With G0W0+BSE, we obtain for AlNa2H5 (space group No. 123) a refractive index at 589 nm with excitons of 1.766.
Calculations on LaBiO3 (space group R-3) with HSE06+BSE yield a refractive index at 589 nm with excitons of 2.308.
With HSE06+BSE, we obtain for spinel Mg2SiO4 a refractive index at 589 nm with excitons of 1.766. When Mg2SiO4 (olivine) is measured, the refractive index is 1.651 (at 589 nm, mean index).
With HSE06+BSE, we obtain for SnMgO2 (space group No. 107) a refractive index at 589 nm with excitons of 2.340.
Calculations on KRbNa2S2 (space group P4mm) with HSE06+BSE yield a refractive index at 589 nm with excitons of 2.232.
Calculations on AlGaN2 (space group No. 156) ((10-10) biaxial strain, ε = +1.2%) with HSE06+BSE yield a refractive index at 589 nm with excitons of 2.331.
With HSE06+BSE, we obtain for InYO3 (space group No. 161) a refractive index at 589 nm with excitons of 2.098.
With HSE06+BSE, we obtain for BN (space group F-43m) (+2.25% shear strain between [110] and [001]) a refractive index at 589 nm with excitons of 2.243. Experiment gives unstrained BN (zincblende, F-43m) a refractive index of 2.1 (300 K).